Within one-shot HSE06 on r2SCAN+rVV10 orbitals and geometries, a free-standing (111) slab of polar orthorhombic (Pca21) HfO2 with 5 cation layers (polar axis [001], HCl-covered surfaces (1 HCl/45 Å² each)) (remark: not checked against measurements) is found to have a bulk energy of the parent phase with respect to monoclinic P21/c bulk of 71.9 meV per cation.
Within PBEsol on r2SCAN+rVV10 geometries, an isolated slab with 4 metal-atom layers built from bulk P42/nmc ZrO2 in the (100) orientation (orientation given in the axes of a 3.6 × 3.6 × 5.2 Å cell, both faces clean) (remark: not checked against measurements) is found to have a bulk energy of the parent phase with respect to monoclinic P21/c bulk of 78.7 meV per cation.
Within r2SCAN+rVV10, an isolated slab with 6 metal-atom layers built from bulk P42/nmc Hf0.5Zr0.5O2 in the (001) orientation (indexing cell 3.6 × 3.6 × 5.2 Å, alternate-plane Hf/Zr order, substitution per face: 1 × (2 Cl for one O) per 26 Å²) (remark: not checked against measurements) is found to have a bulk energy of the parent phase with respect to monoclinic P21/c bulk of 94.5 meV per cation.